DFT results

Compound & Symmetry & Functional & Result \\
\hline
triclinic C$_{11}$H$_9$F$_2$NO$_2$ & P$\bar{1}$, triclinic & r2SCAN+rVV10 & b-axis hole effective mass 1.9 m0; effective mass of holes at 8° to the bc-plane normal 7.7 m0 \\
orthorhombic MgNdCsTe$_3$ & Cmcm, orthorhombic & r2SCAN+rVV10 shifted to the HSE06 gap & refractive index extrapolated to infinite wavelength 2.42; ε$_{inf}$ 5.87; refractive index at 589 nm 2.70; long-wavelength birefringence 0.139; optical anisotropy Δn (589 nm) 0.300; threshold energy for direct absorption of 1 per micrometer 2.41 eV \\
rhombohedral VMn$_3$Br$_8$ & R$\bar{3}$m, rhombohedral & r2SCAN+U+rVV10 shifted to the HSE06 gap & refractive index extrapolated to infinite wavelength 1.95; ε$_{inf}$ 3.81; refractive index at 589 nm 2.00; long-wavelength birefringence 0.052; optical anisotropy Δn (589 nm) 0.060; Abbe number 29 \\
rhombohedral AcLi$_2$RbBr$_6$ & R$\bar{3}$, rhombohedral & r2SCAN+rVV10 & energy above the hull (EAH) 92 meV per atom; cohesive energy 3.65 eV atom⁻¹; mass per unit volume 3.69 g cm⁻³; formation energy with SOC -1.968 eV atom⁻¹ \\